According to r2SCAN-D4//rev-vdW-DF2, solid Ga(C8H14NO)(NMe2)2 (C8H14NO has SMILES CC([O-])=CC(C)=NC(C)C) (molecular crystal, space group P21/c, Z = 4 in the primitive cell) (remark: the same calculation in rev-vdW-DF2 missed its lab check on differences between like compounds) has a Δ_subH at 298 K of 109.5 kJ mol⁻¹.
At the rev-vdW-DF2 level, solid Au(C9H18N2)(hmds) (C9H18N2 has SMILES CC(C)N1[C-]=[N+](C(C)C)CC1) (molecular crystal, space group C2/c, Z = 2 in the primitive cell) (remark: this method missed its lab check on differences between like compounds; this functional's sublimation energies depend on the pseudopotentials) shows a Δ_subH at 298 K of 144.6 kJ mol⁻¹.
At the PBE0-D4//rev-vdW-DF2 level, the sublimation 1/2 Al2(C8H15N2)2(Et)4(s) → AlC12H25N2(g) (C8H15N2 has SMILES CCC(C)N=C1CCC[N-]1) (molecular crystal, space group P21/c, Z = 2 in the primitive cell) (remark: the same calculation in rev-vdW-DF2 missed its lab check on differences between like compounds) shows a Δ_subH at 298 K of 120.2 kJ mol⁻¹.